DFT results

At the r2SCAN+rVV10 level, a surface O atom (bonded to Si, and to Ru of the adsorbate; 0.3 Å below the adsorbate-free surface's top heavy atom) beside the adsorbed product of the step O-H* + Ru(EtCp)(dmpd) → O-Ru(dmpd)* + EtCpH (dmpd = 2,4-dimethylpentadienyl) on α-cristobalite SiO2(101) slab with single (Q3) silanols at a coverage of 4.9 nm⁻² (θ = 0.61 nm⁻²) (remark: the product may have lower forms) shows an O–Si bond length of 1.58 angstrom and an O–Ru bond length to the adsorbate of 2.00 angstrom.